According to HSE06, orthorhombic ScMnNiRh [Pmmm] has a calculated band gap of 0.00 eV.

At the HSE06 level, hexagonal AlB2N3 [P63mc] shows a calculated band gap of 5.24 eV.

According to HSE06, rhombohedral AlBN2 [R3m] (at 6 GPa) has a calculated band gap of 4.19 eV.

At the r2SCAN level, greenockite (CdS) (+0.5% biaxial strain in the (11-20) plane) shows a calculated band gap of 1.58 eV. When unstrained CdS (wurtzite, P63mc) is measured, the band gap is 2.5 eV (bulk).

According to r²SCAN0, orthorhombic In3AlAs2Sb2 [Pmm2] (+3% uniaxial strain along [010], other dimensions held) has a calculated band gap of 1.15 eV.

At the PBEsol+DMFT level, rhombohedral Mg2Co3Ga [R-3m] (-1% biaxial strain in the (0001) plane) shows a calculated band gap of 0.00 eV.

According to HSE06, InGaAlAs3 [C2221] has a calculated band gap of 1.38 eV.

At the HSE06+D3 level, trigonal InSCl [P3m1] shows a calculated band gap of 3.13 eV.

According to AM05, CaAl2O4 [P21/m] (+0.8% biaxial strain in the (001) plane) has a calculated band gap of 5.24 eV.

At the HSE06 level, trigonal Mg5HgSe4Te2 [P3m1] shows a calculated band gap of 1.39 eV.

According to HSE06, cubic WO2 [Fm-3m] (+0.5% biaxial strain in the (001) plane) has a calculated band gap of 0.00 eV.

At the B3PW91 level, monoclinic MgCd2HgSSe3 [Pm] shows a calculated band gap of 1.74 eV.

At the HISS+SOC level, ScZr3 [P-6m2] (on the lattice of YZr3) shows a calculated band gap of 0.00 eV.

At the HISS level, At2Cl [C2] (on the lattice of At2Br) shows a calculated band gap of 1.47 eV.

According to HSE06, Mg2Y6Ga3Si [I4mm] (-1.6% biaxial strain in the (001) plane) has a calculated band gap of 0.00 eV.

At the PBE0 level, rhombohedral RbTlSe [R3m] shows a calculated band gap of 2.64 eV.

According to HISS, orthorhombic TaNbNi [Ima2] has a calculated band gap of 0.00 eV.

According to r2SCAN, MgAl2Se4 [I422] has a calculated band gap of 1.06 eV.

According to HSE06, rhombohedral Zr6AlC [R-3] has a calculated band gap of 0.00 eV.

At the vdW-DF3-opt1 level, cubic MgCu3B [Pm-3m] (on the lattice of MgNi3B) shows a calculated band gap of 0.00 eV.

According to HSE06, Ag4ZrTe3S [Cm] has a calculated band gap of 2.07 eV.

At the r²SCAN+SOC level, orthorhombic Mg2Zr3In3 [C222] shows a calculated band gap of 0.00 eV.

According to HSE06, tetragonal LaMg6Al2 [P4/mmm] has a calculated band gap of 0.00 eV.

According to HSE06, orthorhombic BaZnAuGa2 [Imm2] has a calculated band gap of 0.00 eV.

At the HSE06 level, RbKLiRhH6 [P3m1] shows a calculated band gap of 4.58 eV.

According to RS-DDH, rhombohedral Zn3MoO6 [R3] (+1% biaxial strain in the (0001) plane) has a calculated band gap of 3.52 eV.

At the RS-DDH level, beta-cristobalite SiO2 [I-42d] (+3% uniaxial strain along [100], other dimensions held) shows a calculated band gap of 10.05 eV. Experiment gives unstrained SiO2 (phase not stated) a band gap of 9.0 eV (indirect).

According to evGW0@PBEsol, rhombohedral Ba2TlIO6 [R3] (on the lattice of Sr2TlIO6) has a calculated band gap of 3.21 eV.

According to r²SCAN+D3(BJ)+SOC, tetragonal NaAlSiSe4 [I-4] has a calculated band gap of 3.10 eV.

According to HISS, cubic C [Fd-3m] (+2.25% shear strain between [001] and [110]) has a calculated band gap of 6.04 eV. Measurements on unstrained C (diamond, Fd-3m) find a band gap of 5.5 eV (bulk).

At the HSE06 level, CdHg2Zn2Se5 [I-4m2] (+2% biaxial strain in the (001) plane) shows a calculated band gap of 0.97 eV.

At the HSE06+D3 level, BeSe [P4/nmm] (+0.5% uniaxial strain along [100]) shows a calculated band gap of 3.57 eV. When unstrained BeSe (F-43m) is measured, the band gap is 4.2 eV.